Crystal; Symmetry; Case; Theory; Result
VCoPd3Ni3; P-4m2, no. 115; -; PBEsol; "N(E) within ~0.4 eV of EF 1.277 states/eV per atom; DOS spin polarization near EF -59.71 %; largest local magnetic moment (spin contribution) 1.933 Bohr magnetons"
SrAg4AsSb; R3m, no. 160; Ge replacing As, 1 in every 4 substituted; PBEsol; N(E) within ~0.4 eV of EF 0.199 states/eV per atom
1T-RhTe2; -; -; PBE+D3(BJ); N(E) within ~0.4 eV of EF 0.508 states/eV per atom
TiAl; P-6m2; Zr substituting for Ti, 1 in 18; PBEsol; N(E) within ~0.4 eV of EF 1.078 states/eV per atom